Computed values

Formula  Symmetry  System  Functional  Result
cuprite Cu<sub>2</sub>O  -  temperature: 600, bands: hse06, carriers: holes, doping: 21  strained cells' stresses (r2SCAN)  longitudinal modulus used as AMSET input 137 GPa
orthorhombic perovskite ZrSrO<sub>3</sub>  Pnma  -  HSE06  computed minimum direct band gap 5.34 eV